First-principles data

Crystal; Symmetry; Case; Method; Remark; Result
RuGa2; Fddd; biaxially strained by +1% in the (100) plane; r2SCAN; -; "elastic strain energy 3.174 meV atom⁻¹; average in-plane stress (tensile positive) 3.572 GPa"
Ba2SrMn2O8; R-3m; -0.75% biaxial strain in the (0001) plane; r2SCAN+rVV10; -; magnetic moment 0.31 μB per atom
Li2ScO6Cl; R-3; -; HSE06; -; volume 9.0 Å^3/atom
Ba2Ag5BiSe6; C2/m; -; r2SCAN; -; volume 26.3 Å^3/atom
HfTeSe; C2/m; +1.5% biaxial strain in the (100) plane; rVV10; -; lowest zone-center optical phonon frequency (negative if imaginary) 49.90 cm-1
1T-Gd2CCl2; P-3m1; -; SevenNet-l3i5+D3(BJ) (machine-learned potential); without LO-TO splitting; maximum zone-center phonon frequency (no LO-TO splitting) 431 cm-1
CrNi5; Cmmm; -; HSE06; "doubtful: the run may have ended in a false, metastable or unconverged electronic or spin state; without LO-TO splitting"; maximum zone-center phonon frequency (no LO-TO splitting) 306 cm-1
AuGeBi; P3m1; -; PET-OMat-S (machine-learned potential); doubtful: it relaxed to a cell whose proportions differ from the given one's by over 8%; volume 24.4 Å^3/atom